We ran r²SCAN on BaCuAs₂ in Cmcm and found that its dip position in the reflection spectrum is 490 nm and its reflectivity at the bottom of the spectral dip is 34 %.

We ran r²SCAN on BaIn₂Sn₉ in R-3m and found that its dip position in the reflection spectrum is 560 nm and its reflectivity at the bottom of the spectral dip is 71 %.